## Sc12Fe6Sn in Im-3, No. 204, paired Fe-on-Sc and Sc-on-Fe antisites, charge: 0
r2SCAN results
swap energy ΔE_swap for two nearby atoms: 2.22 eV

## 4H-zinc sulfide, paired S-on-Zn and Zn-on-S antisites, charge: 0
r2SCAN results
swap energy ΔE_swap for two nearby atoms: 7.55 eV

## LaPdAl3 in I4mm, No. 107, paired Al-on-Pd and Pd-on-Al antisites, charge: 0
r2SCAN results
swap energy ΔE_swap for two nearby atoms: 0.11 eV

## TiV3N4 in Pm-3m, No. 221, paired Ti-on-V and V-on-Ti antisites, charge: 0
r2SCAN results
swap energy ΔE_swap for two nearby atoms: 0.08 eV

## wurtsalt ZnZrN2 in P3m1, No. 156, paired Zn-on-Zr and Zr-on-Zn antisites, charge: 0
r2SCAN results
swap energy ΔE_swap for two nearby atoms: 1.24 eV

## BaNb2V2O11 in R-3m, No. 166, paired Nb-on-V and V-on-Nb antisites, charge: 0
r2SCAN results
swap energy ΔE_swap for two nearby atoms: 1.58 eV

## Tb4N2Se3 in C2/m, No. 12, paired N-on-Se and Se-on-N antisites, charge: 0
r2SCAN results
swap energy ΔE_swap for two nearby atoms: 2.19 eV

## YCoC2 in Amm2, No. 38, paired Co-on-Y and Y-on-Co antisites, charge: 0
r2SCAN results
swap energy ΔE_swap for two nearby atoms: 7.17 eV

## La2Ag2O5 in C2/m, No. 12, paired Ag-on-La and La-on-Ag antisites, charge: 0
r2SCAN results
swap energy ΔE_swap for two nearby atoms: 0.88 eV

## Ba3W2O9 in R-3c, Ba and W on each other's sites, charge: 0
r2SCAN results
remark: ends as another defect, in which an exchanged atom lies far from the site that it was given
swap energy ΔE_swap for two nearby atoms: 7.25 eV

## LiPbP3O9 in P-1, No. 2, paired Li-on-Pb and Pb-on-Li antisites, charge: 0
r2SCAN results
remark: ends as another defect, in which an exchanged atom lies far from the site that it was given
swap energy ΔE_swap for two nearby atoms: 1.30 eV

## AgCd2AlSe4 in I-42m, No. 121, paired Ag-on-Cd and Cd-on-Ag antisites, charge: 0
r2SCAN+rVV10 results
swap energy ΔE_swap for two nearby atoms: 0.32 eV

## SrPdIn in Pnma, No. 62, paired In-on-Pd and Pd-on-In antisites, charge: 0
r2SCAN results
swap energy ΔE_swap for two nearby atoms: 1.12 eV

## hafnium silicon selenide in P4/nmm, No. 129, paired Hf-on-Si and Si-on-Hf antisites, charge: 0
r2SCAN results
swap energy ΔE_swap for two nearby atoms: 4.95 eV

## germanium diselenide in Ibam, No. 72, paired Ge-on-Se and Se-on-Ge antisites, charge: 0
r2SCAN+rVV10 results
remark: ends as another defect, in which an exchanged atom lies far from the site that it was given
swap energy ΔE_swap for two nearby atoms: 2.40 eV

## BiMnVO5 in P-1, Bi and Mn on each other's sites, charge: 0
r2SCAN+U results
swap energy ΔE_swap for two nearby atoms: 1.01 eV

## Ti3SiN in Cmcm, No. 63, paired Si-on-Ti and Ti-on-Si antisites, charge: 0
r2SCAN results
swap energy ΔE_swap for two nearby atoms: 5.31 eV

## La5Bi3 in P6_3/mcm, No. 193, paired Bi-on-La and La-on-Bi antisites, charge: 0
r2SCAN+rVV10 results
remark: ends as another defect, in which an exchanged atom lies far from the site that it was given
swap energy ΔE_swap for two nearby atoms: 3.08 eV

## CaH2P2O7 in C2/c, H and O on each other's sites, charge: 0
r2SCAN results
remark: ends as another defect, in which an exchanged atom lies far from the site that it was given
swap energy ΔE_swap for two nearby atoms: 6.38 eV

## V2Se3 in P2_1/m, No. 11, paired Se-on-V and V-on-Se antisites, charge: 0
r2SCAN results
remark: ends as another defect, in which an exchanged atom lies far from the site that it was given
swap energy ΔE_swap for two nearby atoms: 6.48 eV

## SrSi2O5 in Cmce, Si and Sr on each other's sites, charge: 0
r2SCAN results
remark: ends as another defect, in which an exchanged atom lies far from the site that it was given
swap energy ΔE_swap for two nearby atoms: 7.71 eV

## RhAs2 in P21/c, As and Rh on each other's sites, charge: 0
r2SCAN results
swap energy ΔE_swap for two nearby atoms: 4.30 eV

## molybdenum mononitride in P6_3/mmc, No. 194, paired Mo-on-N and N-on-Mo antisites, charge: 0
r2SCAN results
remark: ends as another defect, in which an exchanged atom lies far from the site that it was given
swap energy ΔE_swap for two nearby atoms: 10.38 eV

## MgHg3S4 in P-43m, Hg and Mg on each other's sites, charge: 0
r2SCAN+rVV10 results
swap energy ΔE_swap for two nearby atoms: -0.04 eV

## hexagonal Mn3Ge, paired Ge-on-Mn and Mn-on-Ge antisites, charge: 0
r2SCAN results
swap energy ΔE_swap for two nearby atoms: 1.20 eV

## TiW in Fd-3m, No. 227, paired Ti-on-W and W-on-Ti antisites, charge: 0
r2SCAN results
swap energy ΔE_swap for two nearby atoms: 0.06 eV

## NiPt3 in P4/mmm, No. 123, paired Ni-on-Pt and Pt-on-Ni antisites, charge: 0
r2SCAN results
swap energy ΔE_swap for two nearby atoms: 0.38 eV

## TiSn4O10 in P-1, No. 2, paired Sn-on-Ti and Ti-on-Sn antisites, charge: 0
r2SCAN results
swap energy ΔE_swap for two nearby atoms: -0.14 eV

## La3Mg2Au3Tl in Amm2, No. 38, paired Mg-on-Tl and Tl-on-Mg antisites, charge: 0
r2SCAN results
swap energy ΔE_swap for two nearby atoms: 0.25 eV

## Ba4Ir6O19 in I23, No. 197, paired Ba-on-Ir and Ir-on-Ba antisites, charge: 0
r2SCAN results
remark: ends as another defect, in which an exchanged atom lies far from the site that it was given
swap energy ΔE_swap for two nearby atoms: 5.56 eV

## Ge3SiO8 in P3_221, No. 154, paired Ge-on-Si and Si-on-Ge antisites, charge: 0
r2SCAN results
swap energy ΔE_swap for two nearby atoms: 0.01 eV

## Ca2LaZn4Si4 in Immm, Si and Zn on each other's sites, charge: 0
r2SCAN results
swap energy ΔE_swap for two nearby atoms: 0.02 eV